DFT results

| crystal | method | work of separation W_sep [J/m^2] | shortest interatomic distance across the interface [Å] | interface dipole potential [eV] |
|---|---|---|---|---|
| ilmenite-type CaSnO₃(101̄4) grown on InGaP₂(112) [zincblende (110)] | r²SCAN+rVV10 | 1.39 | 1.90 | -0.53 |